Calculated properties

[DFT-PBEsol] Sc4TiMnNi6 [P-3m1, No. 164]: electronic density of states near the Fermi level (within about 0.4 eV) = 0.894 states/eV per atom, spin polarization near the Fermi level = -8.52 %, largest local spin magnetic moment μ_spin = 2.668 Bohr magnetons, spin-orbit-induced magnetic anisotropy energy (positive for an easy axis) = -0.045 meV per atom, K_MCA (> 0 for an easy axis) = -0.519 MJ/m³, mL (most magnetic element) = 0.013 Bohr magnetons
[HSEsol] Mn2Ga2Se5, Si substituting for Ga in a sheet, 25% Si (remark: not the ground state): total magnetization of the cell = 19.65 Bohr magnetons, largest local spin magnetic moment μ_spin = 4.604 Bohr magnetons
[r²SCAN+SOC] HfTi2Se [Cmcm] (remark: doubtful: it includes the strain energy of another functional's geometry): ΔHf = -0.74 eV/atom
[DFT (LDA)] Na3BaCa2Sb2Bi [Amm2, No. 38] (remark: doubtful: it includes the strain energy of another functional's geometry): ΔHf = -0.85 eV/atom
[HISS] Ga8P3As5 [P2, No. 3], neutral native arsenic interstitial, 32-atom supercell (remark: doubtful): calculated largest energy gap near the Fermi level = 0.713 eV
[DFT-r2SCAN] Rb2SbF5 (rubidium pentafluoroantimonate) [Cmcm, No. 63], substitutional magnesium impurity at the antimony site, substituted fraction x = 1/4: total magnetization of the cell = 1 Bohr magnetons, largest local spin magnetic moment μ_spin = 0.192 Bohr magnetons
[DFT-HSE06] Tl2HfSe3 [P21/m, No. 11]: shortest interatomic distance = 2.588 Å
[DFT-r2SCAN] In2AlNP2(010) surface [Imm2, No. 44], 5.9 Å thin film: E_vac − E_VBM = 4.46 eV
[MS1] UNCl (uranium nitride chloride) [P4/nmm, No. 129], (100) facet, 3.8 Å thin film: electron affinity = 3.59 eV
[HLE16] InGa2P2Sb [Imm2] (remark: doubtful): harmonic mean of the directional hole effective masses = 0.392 mₑ
[DFT-r2SCAN] PbO (lead(II) oxide) [P63mc, No. 186], nanosheet, number of layers: 1: harmonic mean of the directional hole effective masses = 1.613 mₑ
[DFT-PBEsol] CaIn2Ge2 [P-3m1], (11-20) surface, 8.9 Å film: electronic density of states near the Fermi level (within about 0.2 eV) = 0.072 states/eV per atom
[MACE-MPA-0 (machine-learned potential)] C11b molybdenum digermanide, substitutional yttrium impurity at the molybdenum site, substituted fraction x = 1/9: substitution energy E_sub = 0.20 eV
[DFT-r2SCAN] LaScC [Pmmn, No. 59]: a-axis lattice constant = 3.562 Å, lattice constant b = 4.623 Å, c = 8.500 Å
[DFT-r2SCAN] Cu3Nb2O8 [P-1, No. 2], substitutional chlorine impurity at the oxygen site (site 3 of 4), doped with 6.25% chlorine (remark: not the ground state): total magnetization of the cell = 5 Bohr magnetons, largest local spin magnetic moment μ_spin = 0.665 Bohr magnetons
[PET-MAD-S 1.6 (machine-learned potential)] TiW4 [I4/m, No. 87]: c44 = 106.1 GPa, Poisson's ratio (Voigt–Reuss–Hill average) = 0.287, longitudinal sound velocity vl (polycrystalline) = 4.616 km/s, vt (polycrystal) = 2.523 km/s, Debye temperature from elastic constants = 332.6 K
[DFT-r2SCAN] orthorhombic copper germanium selenide(010) surface, 17.5 Å thin film: workfunction = 4.81 eV
[DFT-r2SCAN] PdHg [P213], (001) surface, 7.8 Å film: specific surface energy = 0.75 J m-2
[DFT-r2SCAN] Hf2Zr2Al3 [Cmmm, No. 65]: a-axis lattice constant = 5.383 Å, lattice constant b = 9.324 Å, c = 5.421 Å
[HISS+SOC] Ni2InSn2, (100)-oriented slab, thickness ≈ 9 Å, indexed as {100} in the underlying tetragonal cell, Sb substituted for the outermost Sn (remark: doubtful): electronic density of states near the Fermi level (within about 0.2 eV) = 0.383 states/eV per atom
[HSEsol] Ca2CdO3 [P-3m1], (10-10) surface, 8.8 Å film: electron affinity = 2.28 eV
[SOGGA] Sr4Fe3IrSi4 [P-4m2, No. 115], neutral silicon vacancy (next to 4 Fe), 24-atom supercell: electronic density of states near the Fermi level (within about 0.4 eV) = 0.862 states/eV per atom, spin polarization near the Fermi level = -12.68 %, total magnetization of the cell = 4.887 Bohr magnetons, largest local spin magnetic moment μ_spin = 1.492 Bohr magnetons
[PET-OMat-S (machine-learned potential)] D022 tantalum trialuminide, substitutional antimony impurity at the tantalum site, substituted fraction x = 1/9: substitution energy E_sub = 3.78 eV
[DFT (LDA)] Ti5Ga2C3 [R-3m, No. 166], neutral titanium-on-gallium antisite, 40-atom supercell: electronic density of states near the Fermi level (within about 0.4 eV) = 0.432 states/eV per atom